Simulation summary

Compound & System & Method & Remark & Core-level Hf 4f7/2 binding energy (from the vacuum level of the adsorbate-free surface, calibrated to one measured line) [eV] \\
\hline
surface-fluorinated monoclinic HfO2(001) bearing 7.6 bridging fluorine atoms per square nanometer & surface Hf atom (bonded to 4 O and 2 F, and to O of the adsorbate; 1.0 Å below the adsorbate-free surface's top heavy atom) beside reacted hexafluoroacetylacetone (enol) (split into C5HF6O2 (on Hf) and H (on O)), coverage 0.95 per nm² & r2SCAN ΔSCF on r2SCAN+rVV10 geometries & its lab check passed, but had no case like this; one of several forms of this termination; the surface is metastable, as it has a lower form; its calibration, in a metal, may not carry over; other products may be lower; less sure for a transition metal in a compound & 22.67 \\